Within r²SCAN, CEu2O7V (space group P-1) is found to have a C 2p orbital occupancy per atom of 1.4, a C 2p-band center vs. EF (occupied states) of -7.63 eV, an O 2p orbital occupancy per atom of 4.7 and an O 2p-band center vs. EF (occupied states) of -4.56 eV.

BaAgSF (space group P4/nmm) was studied in r²SCAN, where its Ag 4d orbital occupancy per atom equals 9.9, its VBM-referenced center of mass of the occupied Ag 4d partial DOS equals -3.40 eV, its Ba 5p orbital occupancy per atom equals 6.0, its VBM-referenced center of mass of the occupied Ba 5p partial DOS equals -12.15 eV, its S 3p orbital occupancy per atom equals 5.2 and its VBM-referenced center of mass of the occupied S 3p partial DOS equals -2.18 eV.

the rubidium lutetium sulfide RbLuS2 (space group R-3m) was studied in r²SCAN+rVV10, where its Rb 4p orbital occupancy per atom equals 6.0, its VBM-referenced center of mass of the occupied Rb 4p partial DOS equals -10.38 eV, its Lu 5d orbital occupancy per atom equals 1.8, its Lu 4f orbital occupancy per atom equals 14, its VBM-referenced center of mass of the occupied Lu 4f partial DOS equals -3.58 eV and its S 3p orbital occupancy per atom equals 4.9.

the La-Mg-Ag-Sn compound La2MgAg3Sn4 (space group P-4m2) was studied in r²SCAN, where its La 5d orbital occupancy per atom equals 2.1, its La 5d-band center vs. EF (occupied states) equals -2.17 eV, its La 4f orbital occupancy per atom equals 0.2, its La 4f-band center vs. EF (occupied states) equals -1.36 eV, its Ag 4d orbital occupancy per atom equals 9.8 and its Ag 4d-band center vs. EF (occupied states) equals -5.38 eV.

Within r²SCAN, the Zr-Au-Al compound Zr2Au4Al3 (space group Cmce) is found to have a Zr 4d orbital occupancy per atom of 3.1, a Zr 4d-band center vs. EF (occupied states) of -2.06 eV, an Au 5d orbital occupancy per atom of 9.5, an Au 5d-band center vs. EF (occupied states) of -5.69 eV, an Al 3p orbital occupancy per atom of 2.5 and an Al 3p-band center vs. EF (occupied states) of -3.88 eV.

the francium silver indium bromide Fr2AgInBr6 (space group Fm-3m) was studied in r²SCAN+rVV10, where its Ag 4d orbital occupancy per atom equals 9.9, its VBM-referenced center of mass of the occupied Ag 4d partial DOS equals -2.38 eV, its In 5s orbital occupancy per atom equals 0.9, its VBM-referenced center of mass of the occupied In 5s partial DOS equals -6.17 eV, its In 5p orbital occupancy per atom equals 1.5 and its Br 4p orbital occupancy per atom equals 5.5.

Within r²SCAN, Hf6O (space group R-3) is found to have a Hf 5d orbital occupancy per atom of 2.9, a Hf 5d-band center vs. EF (occupied states) of -1.79 eV, an O 2p orbital occupancy per atom of 4.8 and an O 2p-band center vs. EF (occupied states) of -7.50 eV.

YNb2Co9 (space group R-3m) was studied in r²SCAN, where its Y 4d orbital occupancy per atom equals 2.4, its Y 4d-band center vs. EF (occupied states) equals -2.89 eV, its Nb 4d orbital occupancy per atom equals 4.4, its Nb 4d-band center vs. EF (occupied states) equals -2.32 eV, its Co 3d orbital occupancy per atom equals 7.7 and its Co 3d-band center vs. EF (occupied states) equals -2.78 eV.

vacancy-ordered double perovskite rubidium hexabromostannate was studied in r²SCAN+rVV10, where its Rb 4p orbital occupancy per atom equals 6.0, its VBM-referenced center of mass of the occupied Rb 4p partial DOS equals -9.32 eV, its Sn 5s orbital occupancy per atom equals 1.2, its VBM-referenced center of mass of the occupied Sn 5s partial DOS equals -7.43 eV, its Sn 5p orbital occupancy per atom equals 1.9 and its Br 4p orbital occupancy per atom equals 5.4.

Within r²SCAN+rVV10, C6H11Cl13N2Zn6 (space group C2) is found to have a C 2p orbital occupancy per atom of 2.9, a VBM-referenced center of mass of the occupied C 2p partial DOS of -4.55 eV, a Cl 3p orbital occupancy per atom of 5.6 and a VBM-referenced center of mass of the occupied Cl 3p partial DOS of -2.05 eV.

Within r²SCAN, AgZn2AlSe4 (space group I-42m) is found to have an Ag 4d orbital occupancy per atom of 9.9, a VBM-referenced center of mass of the occupied Ag 4d partial DOS of -2.85 eV, a Zn 3d orbital occupancy per atom of 10, a VBM-referenced center of mass of the occupied Zn 3d partial DOS of -6.60 eV, an Al 3p orbital occupancy per atom of 1.7 and a Se 4p orbital occupancy per atom of 5.0.

Within r²SCAN, the barium nickel copper silicide Ba2Ni4CuSi4 (space group C2/m) is found to have a Ba 5p orbital occupancy per atom of 6.0, a Ba 5p-band center vs. EF (occupied states) of -13.68 eV, a Ni 3d orbital occupancy per atom of 8.9, a Ni 3d-band center vs. EF (occupied states) of -2.38 eV, a Cu 3d orbital occupancy per atom of 9.7 and a Cu 3d-band center vs. EF (occupied states) of -3.68 eV.